Simulation summary

ordered In0.875Ga0.125P (space group Cm)
functional: SCAN0
theoretical max. energy gap near E_F: 2.238 eV
theoretical energy gap between occupied and unoccupied states: 2.238 eV

TaNbMo2 (space group P4/mmm), (110) surface, 6.8 Å film
functional: HSE06
DOS near E_F (about ±0.2 eV): 0.880 states/eV per atom

CuAg2Mg (100) (space group I-4m2), 9.8 Å film
functional: LDA
work function Φ: 4.3 eV

Zr2BrCl3I4 (space group P1)
functional: r2SCAN+D3(BJ)
remark: doubtful
average electron effective mass: 2.88 m_0

Rb2MgMnF6 (space group P4/mmm), Zn substituting for Mg, 1 in 4
functional: DD-r2SCANH
remark: not the ground state
theoretical max. energy gap near E_F: 8.213 eV
theoretical energy gap between occupied and unoccupied states: 8.213 eV
total spin magnetic moment of the cell: 20 μB
maximum local spin moment: 4.496 μB

MnIr3 (space group P-6m2), (11-20) surface, 8.0 Å film
functional: MACE-MPA-0 (machine-learned potential)
surface energy: 2.6 J m⁻²

MgRb2Cl2Br2 (100) (space group I4/mmm), 10.0 Å film
functional: HSE06
surface energy: 0.2 J m⁻²

AgBa2SbO6 (space group I4/m)
functional: PBEsol
V/N: 14 Å3/atom

In5Co (100) (space group I4/mcm), 10.4 Å film
functional: WC
work function Φ: 3.9 eV

MoW3Nb3Ta (space group R3m), neutral Nb antisite on the W site (next to 1 Mo, 4 Nb, 3 Ta and 6 W), 32-atom cell, from the pure elements
functional: HSE06
remark: doubtful: it includes the strain energy of another functional's geometry
ΔE_f: 0.1 eV

Al2In5As7 (space group I-4m2), Cd at the In position (site 3 of 3), 1 in 10
functional: r2SCAN+D3(BJ)
remark: doubtful: the moment doesn't fit the electron count, so bands are partly filled on this k-mesh
total spin magnetic moment of the cell: 0.524 μB
maximum local spin moment: 0.067 μB

ordered HfAs0.5P0.5 (space group R3m), neutral interstitial C atom, 52-atom cell
functional: r2SCAN
largest displacement of a host atom: 0.219 Å

Sc3As2S (10-10) (space group P-3m1), 13.1 Å film
functional: r2SCAN
DOS near E_F (about ±0.2 eV): 0.583 states/eV per atom

InNO2 (space group P3_121)
functional: r2SCAN
reciprocal of the direction-averaged inverse hole effective mass: 0.824 m_0
Hill-averaged shear modulus G_H: 7.78 GPa
E_VRH: 20.87 GPa
second-order elastic constant C11: 31.94 GPa
second-order elastic constant C12: 19.16 GPa
second-order elastic constant C13: 13.90 GPa

InCu2LaO4 (11-20) (space group P-3m1), 3.6 Å film
functional: HSE12s+SOC
theoretical E_g: 2.6 eV

Sn3Pt2RhLa3 (space group P31m)
functional: r2SCAN
unit-cell parameter a: 7.652 Å
length of lattice vector c: 4.192 Å

ZrMgSb, thin (001)-oriented layer, about 7 Å thick (on the ordered crystal's own axes), with Lu for the outermost Mg
functional: HSE06
theoretical E_g: 0.0 eV

Pt3CuAl2 (space group P4/mmm)
functional: LDA
DOS near E_F (about ±0.4 eV): 0.311 states/eV per atom

rhombohedral Ni3C, Re at the Ni position, 1 in 24
functional: PBEsol
DOS near E_F (about ±0.4 eV): 0.618 states/eV per atom

Zr2Au2AlGa (space group P-4m2)
functional: HSE06
V/N: 21 Å3/atom

InZrY2C (space group P4/mmm), Ag at the In position, 1 in 6
functional: r2SCAN
substitution energy: 1.6 eV

SnHfS4 (space group C2/c)
functional: r2SCAN+D3(BJ)
ΔE_f: -1.2 eV per atom

NiRhScY (space group F-43m), Zr at the Sc position, 1 in 8
functional: PBEsol
substitution energy: 0.3 eV

Fe2PtPdNi2 (space group P4/mmm), (110) surface, 7.4 Å film
functional: r2SCAN
theoretical E_g: 0.0 eV